DFT results

MoO(C6H6)* → MoO* + C6H6* on Mo(110) by optB88-vdW//rev-vdW-DF2 (remark: this method puts whole depositions too far uphill) → surface reaction energy ΔE, each adsorbate in its own cell 0.24 eV
pristine Cu(111), reaction SiH3(NiPr2) → SiH2(NiPr2)* + H* (SiH3(NiPr2) = (diisopropylamino)silane) at a full inhibitor layer of aniline (bound by aniline → C6H6N* + ½ H2; 5.4 per nm²), less one molecule per cell,, 1.48 nm² supercell by r2SCAN+rVV10 (remark: not checked against measurements) → reaction energy to the adsorbed products, relative to the separated reactants 1.40 eV
the reaction CH3C(CH2)CH3* → CH3C(CH2)CH2* + H* on N/Ti-terminated TiN(100) by rev-vdW-DF2 (remark: not checked against measurements) → surface reaction energy ΔE, each adsorbate in its own cell 0.46 eV
Si(100)-(2×1) surface with every surface dimer terminated by one Br per atom, etch step (*Si)2(*SiBr)SiBr → the surface without it + SiBr2(g) (SiBr2 leaving, with its neighbour's Br), 1.18 nm² surface cell by HSE06-D3(BJ)//r2SCAN+rVV10 (remark: not checked against measurements) → ΔE_r to the separated products at the best site found 5.90 eV
surface-fluorinated monoclinic HfO2(-111) (F coverage: 18.3 atoms/nm²), ligand transfer F* + SiCl4 → Cl* + SiFCl3, which hands Cl to a top Hf atom (originally bonded to 5 F and 3 O; already with 2 Cl in place of as many F; already 2.8 Å from its original site), 1.31 nm² surface cell by RPBE//r2SCAN+rVV10 (remark: not checked against measurements; other bonds change too; the starting surface has a lower form; the surface is metastable, as it has a lower form) → reaction energy from the separated reactants to the separated products 0.14 eV, energy to desorb the gaseous product -0.21 eV
bond scission in CH3CHCH* yielding CH3CCH* + H* on hexagonal MoSi2(10-11) terminated by Si atoms by RPBE//rev-vdW-DF2 (remark: not checked against measurements) → surface reaction energy ΔE, each adsorbate in its own cell -0.10 eV
OH-terminated α-cristobalite SiO2(101), 4.9 single SiOH/nm², reaction O-Mo(NtBu)2(NMe2)* → O-Mo(NtBu)(NMe2)(NH)* + Me2C=CH2 (alkene elimination; following O-H* + Mo(NtBu)2(NMe2)2 → O-Mo(NtBu)2(NMe2)* + HNMe2; the grafted Mo is bonded to one O of the surface), 1.63 nm² surface cell by r2SCAN+rVV10 (remark: not checked against measurements) → reaction energy to the separated products 2.14 eV, ΔE_r at the best site identified, products at infinite separation 1.32 eV, surface reaction energy excluding product desorption 1.58 eV, desorption energy of the volatile product 0.56 eV
bare W(110), reaction [S]* + Mo(PhEt)2 → [S]Mo(PhEt)* + PhEt (Mo(PhEt)2 = bis(ethylbenzene)molybdenum) at a full inhibitor layer of butanethiol (bound by BuSH → C4H9* + S* + ½ H2; 2.7 per nm²), 1.48 nm² cell by r2SCAN+rVV10 (remark: not checked against measurements; a structure isn't fully relaxed) → reaction energy from the separated reactants to the separated products 1.31 eV
C–N bond scission of adsorbed CN to C* and N* on Ni(111) by rev-vdW-DF2 (remark: not checked against measurements) → surface reaction energy ΔE, each adsorbate in its own cell 0.42 eV
RhO(CH2CHCHCH2)* → RhO* + CH2CHCHCH2* on Rh(211) by r2SCAN+rVV10//rev-vdW-DF2 (remark: this method puts whole depositions too far uphill; the slab's lower magnetic state isn't used) → surface reaction energy ΔE, each adsorbate in its own cell -0.48 eV
splitting of chemisorbed SiCl3F into adsorbed SiCl2F and a chlorine adatom on Si-terminated WSi2(112) with the tetragonal structure by r2SCAN+rVV10//rev-vdW-DF2 (remark: not checked against measurements) → surface reaction energy ΔE, each adsorbate in its own cell -1.51 eV
a-Si3N4 with 4.3 NH2/nm² and 4.3 NH/nm², reaction C6H4N3* + H* → benzotriazole at a full inhibitor layer of benzotriazole (bound by benzotriazole + NH2* → C6H4N3* + NH3; 3.4 per nm²), 1.16 nm² supercell by r2SCAN+rVV10 (remark: this method missed its lab check on layers' densities and losses; its edge-sharing tetrahedra may be unusually reactive; one patch of a glass that a learned potential made; the slab has a lower form) → reaction energy before product desorption 3.26 eV, reaction energy to the separated products 3.75 eV, ΔE_des (gaseous product) 0.49 eV
otherwise clean Ge(001)-2×1, reaction SiH2Cl* → SiH2* + Cl* (decomposition of an adsorbed fragment; the group's Cl moves to a surface Ge atom that is three or more bonds from its site, and its Si atom bonds to a surface Ge atom that is two bonds from its site) at the two atoms of one dimer (Ge-SiH2Cl and Sn-Cl), 2.56 nm² cell by HSE06-D3(BJ)//r2SCAN+rVV10 (remark: not checked against measurements; a state with two lone dangling bonds may have a lower, spin-polarized form; other bonds change too) → energy of reaction 0.63 eV
the reaction CH3N(CH2)CH3* → CH3N(CH)CH3* + H* on Ni-terminated δ-Ni2Si(100) (axes b < a < c) by r2SCAN+rVV10//rev-vdW-DF2 (remark: not checked against measurements) → surface reaction energy ΔE, each adsorbate in its own cell 0.50 eV
reaction cyclo[C(CH3)CH2CH2CHCH]* → MeCpH* + H* on Si-terminated PtSi(011) (axes b < a < c), MeCpH: 1-methylcyclopentadiene by rev-vdW-DF2 (remark: not checked against measurements) → surface reaction energy ΔE, each adsorbate in its own cell -0.35 eV
the reaction AlHF* → AlH* + F* on Al-terminated Al3Ta(110) by r2SCAN+rVV10//rev-vdW-DF2 (remark: this method puts whole depositions too far uphill) → surface reaction energy ΔE, each adsorbate in its own cell 0.78 eV
otherwise clean Si(001)-2×1 with one P atom in the nearest top site of the same kind that isn't bonded to the site, reaction PH2* → PH* + H* (decomposition of an adsorbed fragment; the group's H moves to a surface Si atom that is two bonds from its site, and its P atom bonds to a surface Si atom that is bonded to its site) at the two atoms of one dimer (Si-PH2 and Si-H), 2.36 nm² surface cell by HSE06-D3(BJ)//r2SCAN+rVV10 (remark: not checked against measurements; a bare dimer is flat rather than buckled in some state) → energy of reaction to the product, lowest-energy site found -0.54 eV
*CHNH decomposition to *CH + *NH over the Ni/Si-terminated (010) facet of NiSi (lattice constants b < a < c) by rev-vdW-DF2 (remark: not checked against measurements) → surface reaction energy ΔE, each adsorbate in its own cell -0.63 eV
the reaction cyclo[C(CH)CCCHCH]* → CHC(C)CHCHC* on Si-terminated NiSi2(111) by optB88-vdW//rev-vdW-DF2 (remark: not checked against measurements; the surface itself rearranges) → surface reaction energy ΔE, each adsorbate in its own cell 0.60 eV
CH2NH(a) → CHNH(a) + H(a) on the Ru(10-11) facet by r2SCAN+rVV10//rev-vdW-DF2 (remark: not checked against measurements) → surface reaction energy ΔE, each adsorbate in its own cell -0.57 eV
the reaction MoH* → Mo* + H* on Mo/N-terminated β-Mo2N(001) by r2SCAN+rVV10//rev-vdW-DF2 (remark: this method puts whole depositions too far uphill) → surface reaction energy ΔE, each adsorbate in its own cell 0.31 eV
the reaction Al(CH3CH(CH2)CH3)Br2* → AlBr2* + CH3CH(CH2)CH3* on Al-terminated Al3Ti(110) by RPBE//rev-vdW-DF2 (remark: this method puts whole depositions too far uphill) → surface reaction energy ΔE, each adsorbate in its own cell 0.09 eV
surface reaction SiHCH3_ads → CH3_ads + SiH_ads on NbSi2(10-12), Si termination by RPBE//rev-vdW-DF2 (remark: not checked against measurements) → surface reaction energy ΔE, each adsorbate in its own cell -0.04 eV
the reaction Co(iPr-amd)* → Co* + iPr-amd* on Si-terminated CoSi2(111), iPr-amd: N,N'-diisopropylacetamidinate by r2SCAN+rVV10//rev-vdW-DF2 (remark: this method puts whole depositions too far uphill) → surface reaction energy ΔE, each adsorbate in its own cell -0.12 eV